Computed values

Formula  Symmetry  Case  Theory  Remark  Theoretical electronic band gap [eV]
Ag2O3  Fdd2, #43  -  hybrid DFT (HSE06)  -  1.72
Ba4P2ClBr  P2/m  -  rev-vdW-DF2  -  1.15
GaAl3Y4O12  P-1, #2  -  HISS  -  8.46
ZrGeO4  I4_1/a, #88  biaxially strained by +1.5% in the (001) plane, cell otherwise fixed  TASK  -  5.14
YTaSb  P4/nmm  on the lattice of YHfSb  r2SCAN+SOC  -  0.00
VIrPd  P63/mmc  -  hybrid DFT (HSE06)  -  0.00
AlGaY3N5  R3m, #160  keeping the In3GaAlN5 lattice  hybrid DFT (HSE06)  -  2.69
Al4IrSrSi2  P4/mmm, #123  keeping the CaIrAl4Si2 lattice  HISS+SOC  -  0.00
AlNiPtCo2Si  I2_12_12_1, #24  (100) biaxial strain, ε = -0.5%  hybrid DFT (HSE06)  -  0.00
Pb2ZnBeP2As2  P1, #1  -  r2SCAN+SOC  doubtful: the gap is so narrow that the bands may be crossed or inverted  0.08
PtBaSeO6  P312, #149  -  MS1  -  2.34
ZrSn2Se6  P-3m1  on the lattice of ZrPt2Se6  r2SCAN+D3(BJ)  doubtful: the gap is so narrow that the bands may be crossed or inverted  0.06
Ba2Li2SbAs  P-6m2, #187  -  DFT (r2SCAN)  -  1.14
Ti5Zr  P-62m  on the lattice of Ti5Ta  HSEsol+SOC  -  0.00
MoTa4  R-3m, #166  uniaxial strain ∥ [11-20]: +0.75%  PBEsol+DMFT  -  0.00
MoCu6Zn  P4/mmm  -  hybrid DFT (HSE06)  -  0.00
Ga2BAlN3P  Pm, #6  -  DFT (PBEsol)  -  0.88
Ga2Al2In3SbAs6  Cm, #8  -  DFT (PBEsol)  -  0.00
Al2Ga2BSb5  R3m, #160  -  r2SCAN+rVV10  -  0.00
AlInBaTe4  P4/nbm, #125  -  hybrid DFT (HSE06)  -  1.68
SnCdCu2Te4  I-42m, #121  uniaxial strain ∥ [001]: +1.6%  revPBE0  -  1.35
Hg5STe4  R3m, #160  -  hybrid DFT (HSE06)  -  0.00
Cs4Si2As3P  Cm, #8  -  hybrid DFT (HSE06)  -  1.83
AlIn4As3Sb2  R3m, #160  biaxially strained by +1.5% in the (0001) plane, cell otherwise fixed  DFT (PBEsol)  -  0.00